Simulation summary

Q: What does r²SCAN give for Al$_2$GaMn (111) (No. 139)?
A: The surface formation energy is 1.03 J m-2.

Q: What does r2SCAN+rVV10 give for In$_6$CuRh$_5$ (No. 59)?
A: The E$_f$ is -0.42 eV/atom.

Task: estimate the r²SCAN result for Li5Zn2N3 (R3m).
Answer: net magnetic moment μ 0.00 μB/atom

Q: What does r²SCAN give for the (0001) surface of In2Ta3S6 (P-62m)?
A: The E$_{vac}$ − E$_F$ is 4.01 eV.

Task: estimate the HSE06 result for anti-Ruddlesden-Popper Sr$_4$P$_2$O (No. 139).
Answer: computed lowest direct bandgap 1.98 eV and computed E$_{gap}$ with SO coupling 1.89 eV

Task: estimate the r²SCAN result for ramsdellite TiO$_2$ (No. 62).
Answer: Wulff-averaged surface energy 0.74 J m-2, Wulff area fraction of the main facet family 29 %, flatness of the equilibrium crystal shape 1.14, elongation of the Wulff shape 1.46, sphericity (Wulff construction) 0.89 and formation energy at a particle size of 5 nm -3.198 eV/atom
As measured, TiO2 (rutile, P42/mnm) has a mean surface energy of 2.2 J/m² (anhydrous surface).

Q: What does r2SCAN+rVV10 give for GaPtK (No. 129)?
A: The E$_f$ is -0.44 eV/atom.

Q: What does r²SCAN give for a H interstitial in Cr$_3$V$_3$C (No. 227)?
A: The change in total cell magnetisation on addition of one hydrogen atom is 0.00 μ_B.

Q: What does r²SCAN give for Ta$_6$Hf$_2$B$_6$C$_5$ (No. 187)?
A: The bulk elastic modulus is 302 GPa.

Task: estimate the DD-r2SCANH with spin-orbit coupling result for Ti$_3$PbO$_7$ (No. 11).
Answer: lowest direct band-to-band transition energy minus band gap in DD-r2SCANH 0.36 eV

Q: What does r2SCAN+rVV10 give for InGa2Te3 (C2/m)?
A: The E$_f$ is -0.41 eV/atom.

Q: What does r2SCAN+rVV10 give for PdS$_2$O$_7$ (No. 63)?
A: The volume per atom is 12.8 Å³/atom.

Q: What does r2SCAN+rVV10 give for ThSi (No. 141)?
A: The net magnetic moment μ is 0.00 μB/atom.

Task: estimate the r²SCAN result for Mo$_2$Zr$_{34}$O$_{37}$ (010) (No. 38).
Answer: surface formation energy 1.91 J m-2

Task: estimate the HSE06+MBD-FI (on r2SCAN+rVV10's structures) result for BiS$_2$ (No. 12) (scheme: MBD-FI, parts: layers).
Answer: HSE06 exfoliation energy per unit area with many-body dispersion (MBD-FI) 20.2 meV/Å^2

Q: What does HSE06 give for NaLa$_{23}$V$_7$O$_{48}$P (No. 1)?
A: The computed bandgap is 2.54 eV.

Q: What does r²SCAN give for AlIrNiMg$_2$ (001) (No. 107) (slab: large)?
A: The DFT-r2SCAN adsorption energy of atomic hydrogen is -0.22 eV, the adsorption energy of CO calculated with the r²SCAN functional is -1.11 eV and the r2SCAN adsorption energy of H relative to that of CO is 0.88 eV.

Task: estimate the HSE06 result for ZrAg$_2$O$_3$ (No. 12).
Answer: net magnetic moment μ 0.00 μB/atom

Q: What does r²SCAN give for TaRu$_2$Ge (No. 139)?
A: The crystal density is 12.91 g cm⁻³, the formation energy ΔE$_{cp}$ relative to the most competing phases is 33 meV per atom, the atomisation energy per atom is 6.51 eV/atom and the total DOS at the Fermi energy is 0.34 per eV per atom.

Task: estimate the r²SCAN result for Th$_2$BaS$_4$ (No. 63).
Answer: crystal density 6.23 g cm⁻³, formation energy ΔE$_{cp}$ relative to the most competing phases 73 meV per atom, atomisation energy per atom 5.89 eV/atom and total DOS at the Fermi energy 0.49 per eV per atom

Q: What does r2SCAN, initial state alone give for kesterite ZnCu$_2$SiSe$_4$ (element: Se)?
A: The average Se 3d5/2 binding energy in the initial-state approximation is 53.86 eV and the initial-state ΔE$_B$ of Se 3d5/2 (max − min over sites) is 0.00 eV.

Q: What does r2SCAN+rVV10 give for Ru$_2$BiCa$_2$O$_7$ (No. 36)?
A: The bulk elastic modulus is 170 GPa.

Task: estimate the r²SCAN result for open-framework Si (Si24).
Answer: acceptor ionisation energy in the hydrogen-like model 42.4 meV, hydrogenic acceptor radius 14.1 Å and effective static dielectric constant seen by a point charge 11.5

Q: What does r²SCAN give for InAlO3 (Pnma)?
A: The E$_f$ is -2.53 eV/atom.

Task: estimate the r²SCAN result for antiperovskite Fe$_3$MnN (100) (slab: large).
Answer: DFT-r2SCAN adsorption energy of atomic nitrogen -1.30 eV, DFT-r2SCAN adsorption energy of atomic oxygen -1.37 eV and nitrogen adsorption energy minus oxygen adsorption energy with the r2SCAN meta-GGA functional 0.07 eV

Task: estimate the r2SCAN+rVV10 result for Al$_4$ScRbCSe$_6$ (No. 216).
Answer: modulus of rigidity (G) 37 GPa and elastic modulus 96 GPa

Task: estimate the r2SCAN+rVV10 result for GeSi$_2$O$_6$ (11$\bar{1}$) (No. 15).
Answer: semilocal EA 3.32 eV and ionisation potential from a semi-local functional 8.64 eV

Q: What does r²SCAN give for Nb$_4$Sc$_4$Ba$_7$CsO$_{24}$ (110) (No. 215)?
A: The surface formation energy is 1.30 J m-2.

Q: What does r2SCAN, against HSE06's band edges give for a Na-on-Sr substitution in Ti$_3$PtSr$_4$O$_{12}$ (No. 128)?
A: The donor transition level below the conduction band minimum is 2.96 eV, the E$_A$ − E$_V$ of the dopant is 0.46 eV and the min(E$_T$ − E$_V$, E$_C$ − E$_T$) for the deepest defect level is 0.46 eV.

Q: What does r²SCAN give for Pb$_3$Sr$_3$KCl$_{13}$ (No. 146)?
A: The computed lowest direct bandgap is 4.59 eV.

Q: What does r²SCAN give for ScFeTe (No. 216)?
A: The E$_f$ is -0.39 eV/atom.

Q: What does r²SCAN give for CoThGe$_2$ (No. 63)?
A: The bulk elastic modulus is 131 GPa.